rev-vdW-DF2//r²SCAN+rVV10 run on amorphous SiO2 with 4.1 OH per nm², reaction O-Si(OMe)3* + H2O → O-Si(OH)(OMe)2* + MeOH (co-reactant's ligand exchange; following O-H* + Si(OMe)4 → O-Si(OMe)3* + MeOH; the grafted Si is bonded to one O of the surface), 1.45 nm² cell (remark: r2SCAN+rVV10 missed its lab check on barriers; a higher saddle may lie on the way; one patch of a glass that a learned potential made) finished: activation barrier (from the adsorbed state) = 0.98 eV, transition-state energy (relative to the separated reactants) = 0.54 eV, reverse barrier (from the adsorbed products) = 0.60 eV